formula; symmetry; system; method; isotropic ¹³C hyperfine coupling a [MHz]; axial ¹³C hyperfine coupling b (A∥ = a + 2b) [MHz]; net spin on the atom (in its Voronoi cell) [electrons]
4H-SiC; P63mc; F on C's site next to Sc on Si's site, 4H polytype, charge +1, spin 1/2, on the hexagonal site of C and the quasi-cubic site of Si, about Cs symmetry, nucleus: C with 4 Si at 1.87 to 1.89 Å, 4.57 Å from the atom with the most spin; PBEsol on HSE06 geometries; 14.1; 1.97; 0.020
C; Fd-3m; Nb on C's site, charge 0, spin 1/2, about D2d symmetry, nucleus: C with 4 C at 1.54 to 1.56 Å, 2.96 Å from the atom with the most spin, mean of 4 alike; PBEsol on HSE06 geometries; -1.48; 0.52; 0.000